r²SCAN predicts that a Ga atom (bonded to 4 O at 1.84 to 1.92 Å) in InGaZnO4 with an amorphous structure (quenched structure 8, no defects) (remark: such values missed their lab check; a learned potential made the glass) has a ⁷¹Ga quadrupole coupling constant (C_Q) of 20.4 MHz and an electric field gradient asymmetry parameter of 0.84.